* O atom adsorbed on Mo(110) at an O precoverage of 6.2 nm⁻², surface cell area 1.12 nm²: optB88-vdW//rev-vdW-DF2 (remark: the same calculation in rev-vdW-DF2 missed its lab check on clean surfaces) formation energy (against H2O(g) and H2(g)) -1.57 eV, change in adsorption energy from the clean surface (positive if weaker) 0.34 eV
* CH3C(C)C(C)CH3 adsorbed on Ru(0001): RPBE//rev-vdW-DF2 (remark: the same calculation in rev-vdW-DF2 missed its lab check) formation energy (against CH4(g) and H2(g)) 6.19 eV
* amorphous InGaZnO$_{4}$ with an O vacancy, quenched at a rate of 270 K/ps, average over sites, Fermi energy at the conduction band bottom, with respect to ½O$_{2}$: DD-PBE0 (remark: a learned potential made the glass; not checked against measurements; some of its traps are shallow in r2SCAN, and may ionise in a larger cell) formation energy (charge 0) 3.54 eV
* V_C near the interface of 4H-SiC with SiO$_{2}$ on both polar c-plane faces, 0.6 Å into the 4H-SiC from interface 2, the C face, (000-1), of 4H-SiC against SiO2, at a site bonded to 4 Si, Fermi level at the VBM of 4H-SiC, against graphite: r²SCAN (remark: one site in one model; not checked against measurements) formation energy (charge 0) 4.47 eV, formation energy (charge -1) 6.94 eV, formation energy (charge -2) 9.71 eV